DFT results

amorphous SiO2 with 4.1×10¹⁴ OH/cm², reaction O-H* + Ru(C6H6)(chd) → O-Ru(C6H6)(chd·H)* (Ru(C6H6)(chd) = (benzene)(1,3-cyclohexadiene)ruthenium) at a full inhibitor layer of (dimethylamino)trimethylsilane (bound by SiMe3(NMe2) + H* → SiC3H9* + C2H7N; 2.8 per nm²), less one molecule per cell,, cell footprint 1.45 nm², gas pressure set to 10 Pa; transition-state theory on ωB97M-V//r2SCAN+rVV10 (remark: not checked against measurements; an unconfirmed saddle; one patch of a glass that a learned potential made; the slab has a lower form; with estimated vibrations); Arrhenius activation energy at 250 °C, relative to the adsorbed state 1.27 eV; log10 of the first-order rate constant for reaction of the adsorbed species, in s⁻¹, at 250 °C 0.3; log10 of the reverse rate constant in s⁻¹ at 250 °C 7.5; lg(r_f / s⁻¹) per site, reverse reaction excluded, T = 250 °C -6.7